Computed values

Formula, Space group, Case, Theory, Remark, Substitution energy [eV]
Zn4S3Se, #186, "substitutional phosphorus impurity at the selenium site (PSe), 1 of 6 replaced", r2SCAN+D3(BJ)+SOC, doubtful: it includes the strain energy of another functional's geometry, 1.99
LuCuO2, #166, "substitutional zirconium impurity at the lutetium site (ZrLu), 1 of 7 replaced", HSE06 hybrid DFT, doubtful: it includes the strain energy of another functional's geometry, 1.93
A15 Mo3Ge, -, "substitutional magnesium impurity at the germanium site (MgGe), 1 of 8 replaced", r2SCAN meta-GGA, -, 1.22
Y2Ni3ZnGe4, #115, "substitutional aluminum impurity at the zinc site (AlZn), 1 of 4 replaced", HSE06 hybrid DFT, -, -0.37
Zr2Ni2Au, #127, "substitutional titanium impurity at the zirconium site (TiZr), 1 of 12 replaced", r2SCAN+SOC, doubtful: it includes the strain energy of another functional's geometry, 0.40
LaYBiTe, R3m, "Se substituting for Te, 1 in 7", DFT (PBEsol), -, -0.64
Lu3TaO7, C2221, "Ti substituting for Lu (7-fold site), 1 in 12", HSE06 hybrid DFT, -, 1.99
ZnS, #156, "substitutional tantalum impurity at the zinc site (TaZn) (site 2 of 8), 1 of 24 replaced", MS0, doubtful: it includes the strain energy of another functional's geometry, 3.70
KHS, #160, "substitutional strontium impurity at the potassium site (SrK), 1 of 12 replaced", MACE-MPA-0 (machine-learned potential), -, -1.56
Cu2HfSe2Te, #2, "substitutional iodine impurity at the selenium site (ISe) (next to 3 Cu and 1 Hf), 1 of 8 replaced", HSE06 hybrid DFT, doubtful: it includes the strain energy of another functional's geometry, 1.33
TiZnIn2, #123, "substitutional copper impurity at the zinc site (CuZn), 1 of 8 replaced", HSE06 hybrid DFT, -, -0.17
Pd5In6, #12, "substitutional gold impurity at the palladium site (AuPd) (site 3 of 3), 1 of 15 replaced", r2SCAN meta-GGA, doubtful, 0.98